Formula  Theory  Remark  Thermochemical threshold energy at 0 K [eV]
F-loss channel forming MoOF2⁻ in DEA to gaseous MoOF3  PBE0-D3(BJ)//ωB97X-D3(BJ)  not checked against measurements  3.02
gas-phase dissociative ionization e⁻ + Ru(allyl)Br → Ru(allyl)⁺ + Br + 2 e⁻  CCSD(T)//ωB97X-D3(BJ)  not checked against measurements  10.22